Simulation summary

loss of SiCl2 from adsorbed cyclo[C(CH2CH3)(SiCl2)CHCHCHCH] to give EtCp(ads) and SiCl2(ads) on CsCl-type RuSi(110) with a terminating layer of Ru and Si | rev-vdW-DF2 (remark: not checked against measurements) | surface reaction energy ΔE, each adsorbate in its own cell: 0.01 eV
slab model of the monoclinic ZrO2 (-101) surface (P21/c, free-standing, 8 cation layers), with 3 HF taken up on each face per 35 Å² cell | r2SCAN+rVV10 (remark: not checked against measurements) | mean bond distance for surface fluorine with 1 nearest-neighbour cation: 1.99 angstrom | average partial charge (Bader) on surface F attached to 1 cation: -0.74 e | mean bond distance from surface F to its 2 nearest-neighbor cations: 2.13 angstrom | average Bader charge on surface F atoms bonded to 2 cations: -0.76 e | mean bond distance from surface O to its 3 nearest-neighbor cations: 2.10 angstrom | average Bader charge on surface O atoms bonded to 3 cations: -1.30 e